Calculated properties

Task: estimate the r2SCAN result for Ni2Cu (I4/mmm).
Answer: shear modulus 87 GPa and E 227 GPa

Task: estimate the r2SCAN+rVV10 result for In3AlAs4 (P-43m).
Answer: shear modulus 32 GPa and E 82 GPa

Q: What does r2SCAN+rVV10 give for monoclinic Li<sub>4</sub>Ba<sub>3</sub>Si<sub>8</sub> (C2/m, monoclinic)?
A: The shear modulus is 36 GPa and the E is 85 GPa.

Q: What does r2SCAN give for Ni2Te3O8 (C2/c)?
A: The shear modulus is 39 GPa and the E is 95 GPa.

Task: estimate the r2SCAN result for monoclinic Y<sub>2</sub>Co<sub>2</sub>Si<sub>2</sub>C (C2/m, monoclinic).
Answer: shear modulus 84 GPa and E 206 GPa

Q: What does r2SCAN give for CuAu6In3 (R-3)?
A: The shear modulus is 24 GPa and the E is 66 GPa.

Task: estimate the PBEsol result for monoclinic Y<sub>5</sub>UN<sub>6</sub> (C2/m, monoclinic).
Answer: shear modulus 121 GPa and E 296 GPa

Q: What does r2SCAN give for triclinic Sr<sub>4</sub>BiZrV<sub>6</sub>O<sub>22</sub> (P1, triclinic)?
A: The shear modulus is 34 GPa and the E is 89 GPa.

Q: What does r2SCAN+rVV10 give for rankinite (Ca<sub>3</sub>Si<sub>2</sub>O<sub>7</sub>)?
A: The shear modulus is 50 GPa and the E is 127 GPa.

Task: estimate the r2SCAN+rVV10 result for cubic ordered In<sub>0.75</sub>Ga<sub>0.25</sub>Bi (P-43m, cubic).
Answer: shear modulus 17 GPa and E 45 GPa

Task: estimate the r2SCAN result for tetragonal PuPd<sub>8</sub> (I4/mmm, tetragonal).
Answer: shear modulus 44 GPa and E 120 GPa

Task: estimate the r2SCAN+rVV10 result for rhombohedral Li<sub>5</sub>Ba<sub>2</sub>Cd<sub>12</sub> (R-3m, rhombohedral).
Answer: shear modulus 17 GPa and E 45 GPa

Q: What does r2SCAN give for orthorhombic Cr<sub>5</sub>Ga (Cmmm, orthorhombic)?
A: The shear modulus is 114 GPa and the E is 255 GPa.

Task: estimate the PBEsol result for orthorhombic Ir<sub>3</sub>B<sub>2</sub> (Fdd2, orthorhombic).
Answer: shear modulus 83 GPa and E 228 GPa

Q: What does r2SCAN give for orthorhombic Y<sub>2</sub>Rh<sub>2</sub>Ga (Immm, orthorhombic)?
A: The shear modulus is 34 GPa and the E is 93 GPa.

Task: estimate the r2SCAN result for orthorhombic SrSCl (Cmce, orthorhombic).
Answer: shear modulus 19 GPa and E 49 GPa

Q: What does r2SCAN+rVV10 give for tetragonal AgCdZnGaS<sub>4</sub> (I-4, tetragonal)?
A: The shear modulus is 22 GPa and the E is 60 GPa.

Task: estimate the r2SCAN result for tetragonal ordered GaSb<sub>0.5</sub>P<sub>0.5</sub> (P-4m2, tetragonal).
Answer: shear modulus 43 GPa and E 107 GPa

Q: What does r2SCAN give for hexagonal HoInO<sub>3</sub>?
A: The shear modulus is 66 GPa and the E is 174 GPa.

Q: What does PBEsol give for trigonal In<sub>2</sub>Ga<sub>4</sub>O<sub>9</sub> (P-3c1, trigonal)?
A: The shear modulus is 78 GPa and the E is 208 GPa.

Task: estimate the r2SCAN+U result for cubic Sc<sub>2</sub>Ti<sub>2</sub>O<sub>7</sub> (Fd-3m, cubic).
Answer: shear modulus 108 GPa and E 277 GPa

Q: What does r2SCAN+rVV10 give for orthorhombic Ag<sub>2</sub>HgSnSe<sub>4</sub> (Pmn2<sub>1</sub>, orthorhombic)?
A: The shear modulus is 11 GPa and the E is 30 GPa.

Q: What does r2SCAN+rVV10 give for tetragonal Zn<sub>2</sub>BeSe<sub>3</sub> (I-4m2, tetragonal)?
A: The shear modulus is 36 GPa and the E is 93 GPa.

Q: What does PBEsol give for ZrGeTe (P4/nmm)?
A: The shear modulus is 64 GPa and the E is 159 GPa.